Within r2SCAN ΔSCF on r2SCAN+rVV10 geometries, a surface Zn atom (bonded to 3 O, and to N of the adsorbate; 1.3 Å below the adsorbate-free surface's top heavy atom) beside reacted trisilylamine (split into H8NSi3 (on O and Zn) and H (on Zn)) on hydroxylated wz-ZnO(0001) (5.6 μ-OH nm⁻²) (coverage 0.92 per nm²) (remark: its lab check passed, but had no case like this; the slab has an unscreened polarization field; the slab's own field lowers the top's lines by roughly 0.2 eV against the substrate's; its calibration, in a metal, may not carry over; other products may be lower) is found to have an EB(Zn 2p3/2) (adsorbate-free surface E_vac = 0, calibrated to one experimental line) of 1024.49 eV.